DFT results

| formula | symmetry | system | functional | remark | result |
|---|---|---|---|---|---|
| Ti3Ga | Pm-3m | - | PBEsol | - | density of states within about 0.2 eV of the Fermi energy 0.938 states/eV per atom |
| RuAg₆IrPd | #44 | - | optB88-vdW | - | magnetization M 0.25 Bohr magnetons per atom |
| Lu₈O₈H₅F₃ | #160 | - | PBEsol | - | volume 11.9 Å3/atom |
| Mg7AgSi4 | Cm | middle pair | HSEsol | - | density of states within about 0.4 eV of the Fermi energy 0.236 states/eV per atom |
| Ta14WMo | P4/mmm | - | HSE06 | - | density of states within about 0.4 eV of the Fermi energy 0.995 states/eV per atom |
| Mg₆VFeO₈ | #123 | - | rMS-RPBEl | doubtful: the cells may differ in a second way, such as a distortion that only some of them made, so their differences needn't come from the stated change | density of states within about 0.4 eV of the Fermi energy 0.240 states/eV per atom; spin polarisation in the vicinity of the Fermi level -10.26 % |
| Mo₃Al₈ | #12 | substitutional Zn impurity at the Al site (site 4 of 4), 1/24 substitution | PET-OMat-S (machine-learned potential) | - | energy of substitution 0.43 eV |
| CsCaP | #129 | neutral P interstitial, 48 atoms per supercell, pure elements as reference | BEEF-vdW | doubtful: it includes the strain energy of another functional's geometry | E_f 0.69 eV |
| Al₃InSe₁₀ | #1 | - | HSE06+D3 | - | volume 26.6 Å3/atom |
| AlB₃N₂P₂ | #8 | free-standing 2D crystal, 1L | HSE06+D3 | - | avg. NN distance rNN 1.607 Å; thickness between the outermost atoms 3.384 Å; cell parameter a 3.041 Å; unit-cell edge length b 5.211 Å |
| magnesium cyanamide (MgCN₂) | #62 | substitutional S impurity at the N site (site 2 of 2), 1/16 substitution | HSE06 | - | theoretical width of the largest electronic gap close to EF 2.371 eV; theoretical occupied-unoccupied gap 2.371 eV; cell spin magnetic moment 1 μB; largest single-site spin moment (m_max) 0.159 μB |
| Pb₄Zn₃SnSe₄Te₄ | #12 | - | PBEsol | - | E_form -0.30 eV/atom |
| Ca3Mg2Ag | C2/m | neutral H interstitial, 36-atom cell | r2SCAN+rVV10 | - | density of states within about 0.4 eV of the Fermi energy 0.693 states/eV per atom |
| ZrPd₂Si₂ | #139 | neutral Zr vacancy defect, 25 atoms per supercell, pure elements as reference | HSE06 | doubtful: it includes the strain energy of another functional's geometry | E_f 4.01 eV |
| MgZnSe₂ | #31 | - | HSEsol | - | theoretical Eg^dir 2.758 eV |
| AlB2 | P6/mmm | Cr substituting for Al, 4.17% Cr | optPBE-vdW | - | density of states within about 0.4 eV of the Fermi energy 0.142 states/eV per atom |